First-principles data

In experiments on InAs (F-43m), the surface energy is 0.43 J/m² (single crystal, (110) face, indentation). PET-OMat-S (machine-learned potential) predicts that 2H-InAs(11-20) (10.7 Å thick film) has a surface energy of 0.4 J/m2.
GGA-PBE predicts that α-TeO2(001) (9.3 Å thick film) (remark: doubtful: it includes the strain energy of another functional's geometry) has a surface energy of 0.8 J/m2.